* LaYO3(100) (Pnma) grown on ZnSe(100) (F-43m): r2SCAN+rVV10 with HSE06 band edges valence band step from ZnSe to LaYO3 -2.09 eV, conduction band step from ZnSe to LaYO3 1.93 eV